Within ωB97X-D3(BJ), the transition state of the gas-phase ligand exchange Cu(iPr-amd) + SiCl4 → CuCl + SiCl3N(C(CH3)(NCH(CH3)2))(CH(CH3)2) (singlet path; iPr-amd: N,N'-diisopropylacetamidinate) is found to have an imaginary frequency ν‡ (absolute value) of 132 1/cm and a Σq_Hirshfeld (atoms of reactant 1) of -0.03 e.
the transition state of the gas-phase abstraction Ti(N(CH3)2)2Cl2 + OH → Ti(CH3NCH2)(N(CH3)2)Cl2 + H2O (doublet path) was studied in ωB97X-D3(BJ), where its imaginary frequency ν‡ (absolute value) equals 1469 1/cm, its bond length d_Ti–O of the additional bond between the two reacting species equals 2.00 Å, its Ti-O Mayer bond order (extra bond between the reactants) equals 0.68, its Σq_Hirshfeld (atoms of reactant 1) equals 0.09 e and its total spin population on the atoms of the first reactant equals 0.93.
the transition state of the gas-phase oxygen transfer Ir(EtCp)(CO) + N2O → IrO(EtCp)(CO) + N2 (triplet path) was studied in ωB97X-D3(BJ), where its imaginary frequency ν‡ (absolute value) equals 342 1/cm, its bond length d_Ir–N of the additional bond between the two reacting species equals 2.38 Å, its Ir-N Mayer bond order (extra bond between the reactants) equals 0.33, its Σq_Hirshfeld (atoms of reactant 1) equals 0.38 e and its total spin population on the atoms of the first reactant equals 1.06.
the transition state of the gas-phase oxidative addition Cu(hfac) + N2H4 → Cu(hfac)(NH2)2 (singlet path; hfac: hexafluoroacetylacetonate) was studied in ωB97X-D3(BJ) (remark: spin-contaminated), where its imaginary frequency ν‡ (absolute value) equals 607 1/cm, its Σq_Hirshfeld (atoms of reactant 1) equals -0.01 e and its first-reactant net spin population, absolute value equals 0.32.
the TS of the Ga(CH₃CH)(C₂H₅)₂ + OH abstraction channel in the gas-phase reaction of O atoms with Ga(C₂H₅)₃ (triplet path) was studied in ωB97X-D3(BJ), where its imaginary frequency ν‡ (absolute value) equals 1590 1/cm, its bond length d_Ga–O of the additional bond between the two reacting species equals 1.87 Å, its Ga-O Mayer bond order (extra bond between the reactants) equals 0.87, its bond length d_C–O of the additional bond between the two reacting species equals 2.38 Å, its C-O Mayer bond order (extra bond between the reactants) equals 0.13 and its Σq_Hirshfeld (atoms of reactant 1) equals 0.35 e.
Within ωB97X-D3(BJ), the transition state of the gas-phase ligand exchange MoH2(EtCp)2 + Zn(C2H5)2 → MoH(C2H5)(EtCp)2 + ZnH(C2H5) (singlet path) is found to have an imaginary frequency ν‡ (absolute value) of 402 1/cm, a bond length d_Mo–Zn of the additional bond between the two reacting species of 2.90 Å, a Mo-Zn Mayer bond order (extra bond between the reactants) of 0.23 and a Σq_Hirshfeld (atoms of reactant 1) of 0.31 e.
Within ωB97X-D3(BJ), the gas-phase protolysis transition state [IrF₆···(CH₃)₂NNH₂]‡ leading to Ir(CH₃N(CH₃)NH)F₅ + HF (quartet path) is found to have an imaginary frequency ν‡ (absolute value) of 236 1/cm, a Σq_Hirshfeld (atoms of reactant 1) of -0.47 e and a total spin population on the atoms of the first reactant of 2.10.
the transition state of the gas-phase protolysis Hf(N(CH3)2)4 + N2H4 → Hf(N(CH3)2)3(NH2NH) + HN(CH3)2 (singlet path) was studied in ωB97X-D3(BJ), where its imaginary frequency ν‡ (absolute value) equals 1133 1/cm and its Σq_Hirshfeld (atoms of reactant 1) equals -0.13 e.
Within ωB97X-D3(BJ), the abstraction saddle point of the gas-phase reaction SiH₃N(CH₃)₂ + CF₃ → SiH₃N(CH₂)(CH₃) + CHF₃ (doublet path) is found to have an imaginary frequency ν‡ (absolute value) of 1233 1/cm, a Σq_Hirshfeld (atoms of reactant 1) of 0.10 e and a total spin population on the atoms of the first reactant of 0.44.
the gas-phase ligand-exchange TS for SiH₂I₂ + Ga(CH₃)₃ → SiHI₂CH₃ + GaH(CH₃)₂ (singlet path) was studied in ωB97X-D3(BJ), where its imaginary frequency ν‡ (absolute value) equals 183 1/cm, its bond length d_Si–Ga of the additional bond between the two reacting species equals 2.62 Å, its Si-Ga Mayer bond order (extra bond between the reactants) equals 0.27 and its Σq_Hirshfeld (atoms of reactant 1) equals -0.13 e.
Within ωB97X-D3(BJ), the gas-phase protonolysis TS for Ni(CH₂CHCH₂)₂ + HBr → Ni(CH₂CHCH₂)Br + CH₃CHCH₂ (singlet path) is found to have an imaginary frequency ν‡ (absolute value) of 714 1/cm, a bond length d_Ni–H of the additional bond between the two reacting species of 1.68 Å, a Ni-H Mayer bond order (extra bond between the reactants) of 0.23 and a Σq_Hirshfeld (atoms of reactant 1) of 0.11 e.
the gas-phase protonolysis TS for SiH₂Cl₂ + HBr → SiH₂BrCl + HCl (singlet path) was studied in ωB97X-D3(BJ), where its imaginary frequency ν‡ (absolute value) equals 271 1/cm and its Σq_Hirshfeld (atoms of reactant 1) equals 0.10 e.